Simulation summary

- HfZrO4 (space group P-1), interstitial Fe, an ordered alloy: r²SCAN (remark: this charge state isn't settled) Fe–O nearest-neighbour bond length for charge +2 1.88 Å, Fe–O nearest-neighbour bond length for charge +1 1.95 Å
- cuprite (cuprous oxide), interstitial Fe atom: DD-RSH-CAM (remark: this charge state isn't settled) Fe–O nearest-neighbour bond length for charge +1 1.89 Å
- Si$_{2}$ON$_{2}$ (disilicon dinitride oxide) (space group Cmc2$_{1}$, no. 36), interstitial Fe atom: HSE Fe–O nearest-neighbour bond length for charge +2 2.11 Å, Fe–O nearest-neighbour bond length for charge +1 2.20 Å, Fe–N nearest-neighbour bond length for charge -1 2.05 Å, Fe–N nearest-neighbour bond length for charge -2 2.03 Å, Fe–N nearest-neighbour bond length for charge -3 2.01 Å
- tetragonal barium titanate, Fe-on-Ti substitution: HSE (remark: the perfect host is probably unstable at 0 K) Fe–O nearest-neighbour bond length for charge -2 2.08 Å, Fe off-site displacement, q = -2 0.08 Å
- MgAl2O4 spinel (space group Fd-3m), Fe on Mg's site: r²SCAN Fe–O nearest-neighbour bond length for charge +2 1.82 Å, Fe off-site displacement, q = +2 0.01 Å, Fe–O nearest-neighbour bond length for charge +1 1.89 Å, Fe off-site displacement, q = +1 0.00 Å, Fe–O nearest-neighbour bond length for charge 0 1.97 Å, Fe off-site displacement, q = 0 0.00 Å
- ZnInGaO$_{4}$ (indium gallium zinc oxide) (space group R3m, no. 160), Fe-on-Zn substitution: r²SCAN (remark: this charge state isn't settled) Fe–O nearest-neighbour bond length for charge +2 1.81 Å, Fe off-site displacement, q = +2 0.18 Å, Fe–O nearest-neighbour bond length for charge +1 1.92 Å, Fe off-site displacement, q = +1 0.05 Å
- cubic strontium titanate, Fe-on-Sr substitution: r²SCAN Fe–O nearest-neighbour bond length for charge +2 1.87 Å, Fe off-site displacement, q = +2 1.07 Å, Fe–O nearest-neighbour bond length for charge +1 1.97 Å, Fe off-site displacement, q = +1 1.01 Å, Fe–O nearest-neighbour bond length for charge 0 2.07 Å, Fe off-site displacement, q = 0 0.96 Å
- HfO2 (space group P42/nmc), interstitial Fe: DD-RSH-CAM Fe–O nearest-neighbour bond length for charge +6 1.79 Å, Fe–O nearest-neighbour bond length for charge +5 1.89 Å, Fe–O nearest-neighbour bond length for charge +3 1.93 Å, Fe–O nearest-neighbour bond length for charge +2 1.98 Å, Fe–O nearest-neighbour bond length for charge +1 2.11 Å, Fe–O nearest-neighbour bond length for charge 0 2.09 Å
- sapphire (alumina), Fe-on-Al substitution: r²SCAN Fe–O nearest-neighbour bond length for charge +2 1.81 Å, Fe off-site displacement, q = +2 0.06 Å, Fe–O nearest-neighbour bond length for charge -1 1.94 Å, Fe off-site displacement, q = -1 0.12 Å, Fe–O nearest-neighbour bond length for charge -2 2.02 Å, Fe off-site displacement, q = -2 0.23 Å
- tetragonal lead titanate (space group P4mm, no. 99), Fe-on-Ti substitution: r²SCAN Fe–O nearest-neighbour bond length for charge +1 1.68 Å, Fe off-site displacement, q = +1 0.15 Å, Fe–O nearest-neighbour bond length for charge -2 1.87 Å, Fe off-site displacement, q = -2 0.15 Å
- wurtzite ZnO (space group P63mc), Fe on Zn's site: DD-RSH-CAM (remark: this charge state isn't settled) Fe–O nearest-neighbour bond length for charge +2 1.88 Å, Fe off-site displacement, q = +2 0.01 Å, Fe–O nearest-neighbour bond length for charge +1 1.88 Å, Fe off-site displacement, q = +1 0.01 Å
- monoclinic ZrO2 (space group P21/c), Fe on Zr's site: HSE Fe–O nearest-neighbour bond length for charge -2 2.09 Å, Fe off-site displacement, q = -2 0.08 Å
- monoclinic gallium oxide, interstitial Fe atom: DD-RSH-CAM Fe–O nearest-neighbour bond length for charge +5 1.89 Å, Fe–O nearest-neighbour bond length for charge +4 1.90 Å, Fe–O nearest-neighbour bond length for charge +3 1.86 Å, Fe–O nearest-neighbour bond length for charge +2 1.80 Å, Fe–O nearest-neighbour bond length for charge +1 1.81 Å